Computed values

aqueous etching reaction in which HF acts with H3PO4 to split the Si–N bond of Si(NHSiH3)2F-NHSiH3 (a model cluster for Si3N4), 3 extra explicit H2O, [preassociated etchant] = 1 M, associative mechanism / r2SCAN-D4/SMD//B3LYP-D4 (remark: this method missed its lab check) / Gibbs energy of the reactant complex relative to the separated reactants (25 °C) 13.2 kJ/mol / Gibbs energy of the first transition state relative to the separated reactants (Si-F forms and H transfer, 25 °C) 34.8 kJ/mol / Gibbs energy of the first intermediate relative to the separated reactants (adduct, 25 °C) -15.7 kJ/mol / Gibbs energy of the second transition state relative to the separated reactants (2 H transfers, 25 °C) -3.9 kJ/mol / Gibbs energy of the second intermediate relative to the separated reactants (adduct, 25 °C) -6.5 kJ/mol / Gibbs energy of the third transition state relative to the separated reactants (Si-O forms, 25 °C) 8.2 kJ/mol
reaction of the OH⁻ anion with SiH3–SnH3 (model compound for SiGeSn) that cleaves the Si–Sn linkage in water, associative attack at 1 molar etchant, with 3 more water molecules included explicitly / ωB97M-V/C-PCM//B3LYP-D4 (remark: this method missed its lab check) / Gibbs energy of the reactant complex relative to the separated reactants (25 °C) 44.1 kJ/mol / Gibbs energy of the first transition state relative to the separated reactants (Si-O forms, 25 °C) 44.7 kJ/mol / Gibbs energy of the first intermediate relative to the separated reactants (adduct, 25 °C) 31.3 kJ/mol / Gibbs energy of the second transition state relative to the separated reactants (Si-Sn breaks, 25 °C) 33.2 kJ/mol / Gibbs energy of the second intermediate relative to the separated reactants (with the bond broken and a new group on the center, 25 °C) -36.0 kJ/mol / Gibbs energy of the third transition state relative to the separated reactants (H transfer, 25 °C) -2.2 kJ/mol
hydrolysis of GeH2(SiH3)–SiH3 (a cluster mimicking SiGe) at the Ge–Si bond promoted by HF(aq), 3 extra explicit H2O, [etchant] = 1 M, direct route, no adduct / ωB97M-V/C-PCM//B3LYP-D4 (remark: this method missed its lab check) / Gibbs energy of the reactant complex relative to the separated reactants (25 °C) 39.5 kJ/mol / Gibbs energy of the transition state relative to the separated reactants (Si-F forms, Ge-O forms, Ge-Si breaks and H transfer, 25 °C) 194.6 kJ/mol / Gibbs energy of the product complex relative to the separated reactants (25 °C) 38.1 kJ/mol
aqueous cleavage of the Si-N bond of SiH2(NH2)-NHSiH3 (a cluster model of hydrogen-rich nitride or polysilazane) by F⁻, associative attack at 1 molar etchant, with 3 more water molecules included explicitly / PBE0-D3(BJ)/SMD//B3LYP-D4 (remark: this method missed its lab check) / Gibbs energy of the reactant complex relative to the separated reactants (25 °C) 19.8 kJ/mol / Gibbs energy of the first transition state relative to the separated reactants (Si-F forms, 25 °C) 47.7 kJ/mol / Gibbs energy of the first intermediate relative to the separated reactants (adduct, 25 °C) 32.1 kJ/mol / Gibbs energy of the second transition state relative to the separated reactants (H transfer, 25 °C) 42.2 kJ/mol / Gibbs energy of the second intermediate relative to the separated reactants (adduct, 25 °C) 27.8 kJ/mol / Gibbs energy of the third transition state relative to the separated reactants (Si-O forms, 25 °C) 71.6 kJ/mol